Simulation summary

| Formula | Case | Method | Remark | Result |
|---|---|---|---|---|
| gaseous IrCl2 | name: iridium dichloride | ωB97M-V//ωB97X-D3(BJ) | - | Ir 5d weight in the excess-electron MO of the relaxed anion 94 %; Cl 3p weight in the excess-electron MO of the relaxed anion 5 %; RMS orbital radius of the additional electron in the relaxed negative ion 1.2 Å |
| reduction [Au(OH)₄]⁻ + 2 H⁺ + 2 e⁻ → [Au(OH)₂]⁻ + 2 H₂O in aqueous solution | - | LC-ωPBE-D3(BJ)/SMD//B3LYP-D4 with no outer waters | the same calculation in ωB97M-V/SMD missed its lab check; the method's mean absolute error on like measurements is 0.44 V | E°_red (vs. SHE) 1.15 V |
| the reaction CCH2CHCCCH2CHC* + O* → CCHCH2CCCHCHC* + OH* on Ir(111) | - | RPBE//rev-vdW-DF2 | - | activation energy relative to the separately adsorbed reactants 1.21 eV |
| gas-phase dissociation SiEtF2⁺ → SiF2⁺ + C2H5 | - | ωB97M-V//ωB97X-D3(BJ) | not checked against measurements | ΔE of dissociation at 0 K 4.87 eV |
| B in place of one Ta atom 3.3 Å below the N-terminated ε-TaN(10-11) surface | B relaxes off the site | rev-vdW-DF2 | this method missed its lab check on pure metals | substitutional impurity formation energy (μ_B set by gaseous BH₃ minus 3/2 H₂, μ_Ta by bulk solid Ta) 2.63 eV |
| P in place of one Ru atom 4.2 Å below the Ru(0001) surface | - | r2SCAN+rVV10 on rescaled rev-vdW-DF2 geometries | the same calculation in rev-vdW-DF2 missed its lab check on pure metals | substitutional impurity formation energy (μ_P set by gaseous PH₃ minus 3/2 H₂, μ_Ru by bulk solid Ru) 0.43 eV |
| 4H-SiC:B (P63mc, [B] = 1.3×10²¹ cm⁻³, 2.78% of C sites) | periodic array of neutral dopants, site beside 4 Si (quasi-cubic), at the undoped r2SCAN lattice, site symmetry 3m, no spin-orbit coupling | LAK on r2SCAN geometries | not checked against measurements; another form is close in energy, and other methods may prefer it; its carriers are neither clearly free nor bound | ΔEC on doping (host-core aligned) 0.081 eV; spectral weight retained by the conduction band edge 99 %; percentage contribution of boron to the conduction band minimum (CBM) 0.8 %; minority-spin CBM minus majority-spin CBM 0.005 eV |
| baddeleyite-type HfO₂ | defect pair of the N interstitial and the N interstitial, charge +2, at a 3-fold site of O, C1 symmetry, local vibrational mode: the 4th highest of 4 | r2SCAN meta-GGA | - | modal KE fraction (O neighbour, 1.35 Å from defect N) 0.31; KE(N)/KE(mode) for one of the defect's two N atoms 0.24; proportion of the vibrational mode's kinetic energy carried by the other atom of the defect's N pair 0.23; modal KE fraction (O neighbour, 1.31 Å from defect N) 0.19 |
| dissociation step *Al(CH₂CHCH₂)(CH₃)₂ → *Al(CH₂CHCH₂)(CH₃) + *CH₃ on the (110) facet of CoAl terminated by both Al and Co | - | optB88-vdW//rev-vdW-DF2 | the same calculation in rev-vdW-DF2 missed its lab check; the path may not begin at the reactant's pose | transition-state energy referenced to the vapour-phase reactant -2.14 eV |
| AlN(101̄0) surface with one NH₂ on every surface Al atom and one H on every surface N atom | etch step *Al + *NH2 + HF(g) → *Al-F + NH3(g) (HF turning NH2 into NH3), 0.93 nm² cell | transition-state theory on rev-vdW-DF2//r2SCAN+rVV10 | not checked against measurements; a higher saddle may lie on the way; the saddle covers only a later part of the step | log10 of the forward rate per vacant site (s⁻¹) from the gas at a reactant partial pressure of 1 Torr and 600 °C 4.1; barrier-crossing rate constant from the first point on the reaction path at 25 °C, expressed as log10(k/s⁻¹) 2.0; barrier-crossing rate constant from the first point on the reaction path at 250 °C, expressed as log10(k/s⁻¹) 6.6; barrier-crossing rate constant from the first point on the reaction path at 600 °C, expressed as log10(k/s⁻¹) 9.1 |
| AlCl(PH₃) → AlCl + PH₃ (gas phase) | - | PBE0-D3(BJ)//ωB97X-D3(BJ) | not checked against measurements | dissociation energy at 0 K 0.17 eV |
| cubic Sc₂O₃ | Cu-on-Sc substitution, on the 8a site with 6 O neighbours at a mean 2.12 Å, with the pure elements as reservoirs | rev-vdW-DF2 with HSE06 band edges | not checked against measurements | defect formation energy E^f for a mid-gap Fermi level 8.12 eV; most stable charge state with the Fermi level at midgap -1 e |
| a-In–Ga–Zn–O with cation ratio In:Ga:Zn = 10:1:1 | In atom (bonded to 5 O; 3.81 Å from the defect) at an O vacancy (charge +2; the missing O was bonded to 3 In; nearest metals In at 1.9 Å, In at 2.2 Å, In at 2.6 Å, In at 3.5 Å and In at 3.7 Å) | HSE06 on r2SCAN geometries | such values missed their lab check, which had only other elements; a learned potential made the glass; the structure isn't a minimum in HSE06; includes a lasting rearrangement of the glass; the sign means little, as η is near 1 | ¹¹⁵In C_Q -214 MHz |
| breaking of the In–As bond in the InAs model compound In(OH)₂(H₂O)-AsH₂ by ethanoic acid under aqueous conditions | 3 further explicit waters, etchant at 1 mol/L, a path on which the metal first binds the new group | ωB97M-V/SMD//B3LYP-D4 | this method missed its lab check; the vibrations don't confirm a saddle; includes the metal's uptake of water; the metal may hold too few waters | Eel(TS4, In–As cleavage) − Eel(separated reactants) -41.6 kJ/mol |
| the reaction Al(CH3)BrCl* → AlBrCl* + CH3* on Al-terminated γ-TiAl(110) | - | r2SCAN+rVV10//rev-vdW-DF2 | the same calculation in rev-vdW-DF2 missed its lab check; the slab's lower magnetic state isn't used | forward barrier Ea,fwd, referenced to the adsorbed reactant 0.35 eV; transition-state energy referenced to the vapour-phase reactant -1.55 eV |
| CHCHCH₂O* → CCHCH₂O* + H* on Co(0001) | - | optB88-vdW//rev-vdW-DF2 | the same calculation in rev-vdW-DF2 missed its lab check | forward barrier Ea,fwd, referenced to the adsorbed reactant 0.30 eV |
| amorphous TiO2 with 4.1 OH per nm² | tetrakis(dimethylamido)titanium adsorbed on a full inhibitor layer of aniline (bound by aniline + OH* → C6H6N* + H2O; 2.7 per nm²), 1.46 nm² cell | HSE06-D3(BJ)//r2SCAN+rVV10 | not checked against measurements; it binds more strongly between the inhibitors; one patch of a glass that a learned potential made | E_ads of the molecule (negative = bound) -1.31 eV |
| formation of the AsOI⁺/I⁻ ion pair in electron collisions with free AsOI₂ molecules | - | PBE0-D3(BJ)//ωB97X-D3(BJ) | not checked against measurements | thermochemical reaction threshold ΔE(0 K) 7.24 eV |
| an isolated pair of neutral Sc and Hf atoms | lowest electronic state found, classical scattering by the repulsive part of the potential, by centre-of-mass energy | scalar-relativistic LDA | not checked against measurements | σm at 100 eV 4.06 Å²; σm at 300 eV 2.57 Å²; σm at 1000 eV 1.44 Å²; σm at 3000 eV 0.760 Å² |
| lanthanum and tungsten co-doped HfO₂, monoclinic P21/c polymorph, 12.5% and 6.25% of cation sites respectively | stress-free, one quasi-random Hf26La4W2O64 cell | r2SCAN+rVV10 | not checked against measurements; the monoclinic phase is strongly distorted | average high-frequency dielectric constant ε∞ 4.64 |
| one yttrium atom on an unsupported 1T-phase PtSe₂ monolayer with one selenium vacancy on the upper side | - | rev-vdW-DF2 on r2SCAN+rVV10 geometries | the same calculation in r2SCAN+rVV10 missed its lab check; a lower state that displaces an atom of the sheet isn't counted | depth of the deepest binding site below the free-atom energy (positive if bound) 6.30 eV; energy at the most stable site relative to an adatom on the pristine sheet -2.03 eV |
| elementary step CH₃N(CH)CH₂* + * → CH₃NCH* + CH₂* on Cu(111) | - | rev-vdW-DF2 | - | breaking N-C bond distance at the TS 2.08 Å; imaginary frequency of the transition state (magnitude, rigid slab) 376 1/cm; q_ads(TS), net Bader charge -0.62 e; ZPE difference between transition state and initial state -0.14 eV |
| Al(Me-amd)I adsorbed on Al/Sc-terminated Al3Sc(111) | Me-amd: N,N'-dimethylacetamidinate | rev-vdW-DF2 | this method missed its lab check | E_f [Al(s)/CH₄(g)/NH₃(g)/HI(g)/H₂(g) references] 0.88 eV |
| Ni⁻ formation from gaseous Ni(PH₃) by electron attachment with loss of neutral PH₃ | - | ωB97M-V//ωB97X-D3(BJ) | not checked against measurements; unsure, as CCSD(T) disagrees; the double hybrid and the other functionals disagree | thermochemical reaction threshold ΔE(0 K) -0.31 eV |